Q: What does r2SCAN+rVV10 give for WSnO4 (Pnna) (+2.4% biaxial strain in the (010) plane) (remark: doubtful)?
A: The hole eff. mass (directional harmonic avg.) is 2.570 m_0.

Q: What does GW (G0W0 from PBE) give for trigonal ordered Mg₀.₅Zn₀.₅S₀.₅Se₀.₅ (P3m1)?
A: The theoretical minimum vertical band gap is 2.844 eV.

Q: What does revTPSS give for LuLaRu6Si4 (P6/mmm) (remark: doubtful)?
A: The density of states N(E) averaged over approximately E_F ± 0.4 eV is 0.808 states/eV per atom.

Q: What does PET-OMat-S (machine-learned potential) give for beta-quartz SiO₂ (uniaxially strained by +1.5% along [11̄00])?
A: The E(ε) − E(0) is 1.264 meV/atom and the stress along the uniaxial loading direction (positive for tension) is 1.937 GPa.

Task: estimate the LDA result for Zr₂InC MAX phase (+1.5% biaxial strain parallel to (0001)).
Answer: density of states N(E) averaged over approximately E_F ± 0.2 eV 0.293 states/eV per atom, E(ε) − E(0) 7.282 meV/atom and average in-plane stress (tensile positive) 4.325 GPa

Task: estimate the MEAM (force field) result for L12 CuPt₃ (applied [110]–[001] shear of +1.2%).
Answer: E(ε) − E(0) 0.459 meV/atom and shearing stress 0.852 GPa

Task: estimate the PET-OMAD-S (machine-learned potential) result for monoclinic YSc₄N₅ (C2/m).
Answer: V/N 11.8 A^3/atom

Task: estimate the PBEsol result for tetragonal TiZrCN (P4/mmm) (uniaxially strained by +1.5% along [100]).
Answer: min. optical phonon freq. at Γ (imag. as negative) 229.3 cm⁻¹